formula  space group  method  net magnetization [μB/atom]
orthorhombic LiTiCl$_{4}$  No. 69  r²SCAN+rVV10  0.00